Compound	Space group	Case	Theory	Remark	Result
monoclinic zirconium dioxide	P21/c	(Ca_Zr–Cl_O) defect complex, charge -1, on the O site with 3 Zr at 2.05 to 2.16 Å, atom: Ca with 6 O at 2.21 to 2.44 Å and 1 Cl at 2.66 Å, part of the defect	HSE06 ΔSCF on r2SCAN geometries	such values missed their lab check, which had only other elements	Ca 2p core-level shift with respect to Ca_Zr in the -2 charge state 0.53 eV
rhombohedral LAO	R-3c	(Ca_La–Si_Al) defect complex, charge 0, atom: Ca with 12 O at 2.49 to 2.88 Å, part of the defect	PBEsol ΔSCF on r2SCAN geometries	such values missed their lab check, which had only other elements	Ca 2p core-level shift with respect to Ca_La in the -1 charge state 0.11 eV
m-hafnia	-	(Ca_Hf–Cu_i) defect complex, charge -3, atom: Ca with 7 O at 2.27 to 2.38 Å and 1 Cu at 2.58 Å, part of the defect	HSE06 ΔSCF on r2SCAN geometries	such values missed their lab check, which had only other elements	Ca 2p core-level shift with respect to Ca_Hf in the -2 charge state -0.16 eV